DFT results

r2SCAN-L gives Ba2Fe2O5 (P4/mmm) (remark: not the ground state) a volume of 14 Å³ per atom.

DFT-PBEsol predicts that BiCoY6Sb (P-6) (under biaxial strain of +3% in the (10-10) plane, other dimensions fixed) has a calculated band gap of 0.0 eV.

DFT (LDA) gives MnFe4Al3 (P4/mmm) (+2% uniaxial strain along [001], other dimensions held) a uniaxial stress, positive in tension of 6.172 GPa.

DFT-PBEsol predicts that AlCd$_{3}$Pt$_{4}$ (No. 139) (remark: without LO-TO splitting) has a top optical phonon of 253 cm⁻¹.